compound; symmetry; system; theory; remark; result
adsorbed Al(C2H5)I2 on the Al-terminated γ-TiAl(110) surface; -; -; optB88-vdW//rev-vdW-DF2; "the same calculation in rev-vdW-DF2 missed its lab check; some starts fell apart, so it may be short-lived"; "adsorption energy (negative values indicate binding) -1.97 eV; ΔE_f [Al(s), CH4(g), HI(g), H2(g) reference] -2.73 eV"
Ru(0001) (clean surface); -; reaction benzaldehyde → C7H5O* + H* (by C-H scission), surface cell area 1.01 nm², p = 10 Pa; transition-state theory on r²SCAN+rVV10; this method missed its lab check on sticking probabilities; "Arrhenius activation energy at 250 °C, relative to the adsorbed state 0.34 eV; log10 of the prefactor of the reaction from the adsorbed state in s⁻¹ at 250 °C 13.1; log10 k_fwd (k_fwd in s⁻¹, adsorbed reactant) at 250 °C 9.8; log10 k_r (reverse reaction, k_r in s⁻¹) at 250 °C 7.9; base-10 logarithm of the reactive sticking coefficient, 250 °C 0.0"
TaN; P-6m2; copper impurity atoms dissolved, rich limits from the elemental reference phases or the onset of spontaneous vacancy formation, neglecting secondary compound phases; RPBE on r²SCAN geometries; the same calculation in r2SCAN missed its lab check; "equilibrium E_a for Ta-vacancy-assisted diffusion from the ground-state site, Ta-rich 5.27 eV; equilibrium activation energy Q for diffusion via Ta vacancies in the N-rich limit, measured from its lowest-energy site 3.39 eV"
cation–anion codoped Pca2₁ Hf0.5Zr0.5O2 (Ta on 6.25% of cation sites, N on 3.12% of anion sites); -; zero pressure, single Hf15Zr15Ta2O62N2 SQS realization, lowest switching path found with all atoms free to move independently, 32 f.u.; HSE06 on r²SCAN+rVV10 geometries; not checked against measurements; activation barrier for ferroelectric switching 53.7 meV per formula unit